First-principles data

Within r2SCAN, intrinsic part, bands filled at 300 K, Ga3Ta5C (space group No. 193) is found to have a spin Hall conductivity σ_SH from the r2SCAN meta-GGA of -1309 ħ/e S/cm and a r²SCAN intrinsic SHC for a spin current polarized along its flow direction of 461 ħ/e S/cm.
Within r2SCAN+U, VRhO4 (space group No. 12) is found to have a volume of 12.2 Å^3/atom.
CuBiSe2 (space group No. 166) was studied in r2SCANh, where its calculated direct band gap equals 1.28 eV, its crystallographic density D_x equals 7.96 g/cc and its decomposition energy (negative if stable) equals 102 meV/atom.
Ba5C24F8 (space group P-3) was studied in r2SCAN, where its ΔH_f equals -1.36 eV per atom.
Sn3Ti8Sr5O24 (space group No. 25) was studied in r2SCAN, where its volume equals 13.0 Å^3/atom.
AlBa11As9 (space group No. 45) was studied in r2SCAN+rVV10, where its crystallographic density D_x equals 5.25 g/cc, its decomposition energy (negative if stable) equals 11 meV/atom and its cohesive energy (E_coh) equals 3.99 eV per atom.
Within PBEsol, PbNb6TaZr2 (space group No. 51) is found to have a rigidity modulus of 31 GPa and an E-modulus of 87 GPa.
Within r2SCAN, AlGaSb2 (space group No. 122) is found to have a volume of 29.1 Å^3/atom.
Within r2SCAN, NiCoFe2 (space group No. 225) is found to have a ΔH_f of -0.08 eV per atom.
Zr5YBaCs11As12 (space group No. 1) was studied in an independent-particle absorption spectrum (r2SCAN, shifted to HSE06's gap), where its calculated absorption onset offset E_onset − E_g equals 0.15 eV.
FeCaBaN2 (space group No. 12) was studied in r2SCAN, where its volume equals 19.7 Å^3/atom.
Within Meep, on r2SCAN+rVV10 with the gap of HSE06, Ta5Se8 (space group No. 160) is found to have an image contrast of the mask's dense lines of 96.6 % and a mask's best-focus shift between two pitches of 5.4 nm.